Calculated properties

* CO-precovered Mo(110) (12.5 CO per nm²) with adsorbed OH, 1.12 nm² cell: rev-vdW-DF2 shortest O-Mo distance (adsorbate O, surface Mo) 2.08 Å, d(O–H) in the adsorbate 0.98 Å